Simulation summary

MnRaSbF [P4/nmm]
functional: DFT-HSE06
remark: not the ground state
density of states within about 0.2 eV of the Fermi level: 0.131 states/eV per atom
spin polarisation near the Fermi level: -57.73 %
largest spin moment on one atom: 4.491 μB

Ga6InAs7 [R3]
functional: DFT-r2SCAN
calculated widest gap near the Fermi level: 0.766 eV
calculated gap between filled and empty levels: 0.766 eV

A15 RhCr3 [Pm-3n], Au substituting for Rh (Au(Rh)), sublattice concentration 1/8
functional: AM05
density of states within about 0.4 eV of the Fermi level: 1.402 states/eV per atom

SnPt5P [P4/mmm]
functional: DFT-PBEsol
density of states within about 0.4 eV of the Fermi level: 0.368 states/eV per atom